Simulation summary

Formula	Space group	System	Method	Remark	Result
Ru6RhAl7	P4/mmm	Mn_Ru (site 3 of 3), Mn doping level: 16.7%	WC	-	density of states within about 0.4 eV of the Fermi level 0.673 states/eV per atom; spin polarisation near the Fermi level -11.43 %; net spin moment of the cell 2.162 μB; largest spin moment on one atom 2.198 μB
AlB2-type MgB2	P6/mmm	-	LAK	-	density of states within about 0.4 eV of the Fermi level 0.214 states/eV per atom
MgCdHf2Bi2	Cmcm	-	GGA-PBEsol	-	density of states within about 0.4 eV of the Fermi level 0.466 states/eV per atom; energy of mixing from MgHfBi and CdHfBi in the I4/mmm structure 3.813 meV/atom
Zr2Rh2Au	P4/mbm	-	HSE06 hybrid DFT	-	density of states within about 0.4 eV of the Fermi level 0.507 states/eV per atom
Ni2MnFe	C2	-	HSE06 hybrid DFT	-	density of states within about 0.4 eV of the Fermi level 0.288 states/eV per atom; spin polarisation near the Fermi level -21.78 %; largest spin moment on one atom 3.757 μB
WTiMo2Se8	Cm	-	HSEsol	-	density of states within about 0.4 eV of the Fermi level 0.216 states/eV per atom
Hf3Rh2NiInAl2	Cm	neutral V_Hf (site 2 of 2), simulation box of 27 atoms	HSE12s	-	density of states within about 0.4 eV of the Fermi level 0.480 states/eV per atom
HfTa3C2	P63/mmc	-	optPBE-vdW	-	density of states within about 0.4 eV of the Fermi level 0.593 states/eV per atom
Sc6AgTe2	P-62m	neutral Ag_Sc (4-fold site), simulation box of 27 atoms	DFT-LDA	-	density of states within about 0.4 eV of the Fermi level 1.089 states/eV per atom
Nb4GeC2Sb	P-6m2	neutral V_C, simulation box of 32 atoms	GGA-PBEsol	-	density of states within about 0.4 eV of the Fermi level 0.473 states/eV per atom
Ta2Sn3SSe9	P3m1	-	r²SCAN+D3(BJ)	-	density of states within about 0.4 eV of the Fermi level 0.277 states/eV per atom
SrMg3Cu8	P3m1	Zn_Cu (next to 6 Cu, 3 Mg and 3 Sr), 1-in-24 replacement	r2SCAN meta-GGA	-	density of states within about 0.4 eV of the Fermi level 0.360 states/eV per atom
TiWN	I41md	P substituting for N, 1 in 10	OFR2	-	density of states within about 0.4 eV of the Fermi level 0.561 states/eV per atom
Ru2Ni3AlSi4	Cmmm	-	r2SCAN meta-GGA	-	density of states within about 0.4 eV of the Fermi level 0.299 states/eV per atom; shear modulus (Hill average) 73.38 GPa; Young's modulus (Hill average) 199.2 GPa; Poisson's ratio (Hill average) 0.357; longitudinal speed of sound in a polycrystal 6.699 km/s; transverse speed of sound in a polycrystal 3.157 km/s
Mn3FeP2	Pm	-	r2SCAN meta-GGA	doubtful	density of states within about 0.4 eV of the Fermi level 0.541 states/eV per atom; largest spin moment on one atom 3.559 μB
Y6As3TeS2	C2/m	neutral V_Y (next to 3 As, 1 S and 2 Te), simulation box of 36 atoms	r²SCAN+SOC	-	density of states within about 0.4 eV of the Fermi level 0.275 states/eV per atom
Pd7Cu4In	P-1	-	GGA-PBEsol	-	density of states within about 0.4 eV of the Fermi level 0.634 states/eV per atom; shear modulus (Hill average) 52.85 GPa; Young's modulus (Hill average) 144.3 GPa; Poisson's ratio (Hill average) 0.365; longitudinal speed of sound in a polycrystal 4.755 km/s; transverse speed of sound in a polycrystal 2.190 km/s
AgCu4In	F-43m	-	BLYP	-	density of states within about 0.4 eV of the Fermi level 0.326 states/eV per atom
2H-NbSe2	P63/mmc	O substituting for Se, 1 in 16	rVV10	-	density of states within about 0.4 eV of the Fermi level 0.718 states/eV per atom
Sr2Ir4InGe3	P-4m2	neutral Ir vacancy (site 1 of 3), 30-atom cell	GGA-PBEsol	-	density of states within about 0.4 eV of the Fermi level 0.481 states/eV per atom
MnFe4Co	P3m1	neutral Mn_Co, simulation box of 54 atoms	MS-PBEl	-	density of states within about 0.4 eV of the Fermi level 1.258 states/eV per atom
Ti2NbSi2	P4/mbm	-	HISS	-	density of states within about 0.4 eV of the Fermi level 0.352 states/eV per atom
Ta5V2C7	R-3m	W substituting for Ta (site 3 of 3), 6.67% W	HSE06 hybrid DFT	-	density of states within about 0.4 eV of the Fermi level 0.298 states/eV per atom
D019 WCo3	P63/mmc	-	PBEsol+SOC	-	density of states within about 0.4 eV of the Fermi level 0.841 states/eV per atom; largest spin moment on one atom 0.315 μB; largest orbital moment on one atom, in size 0.012 μB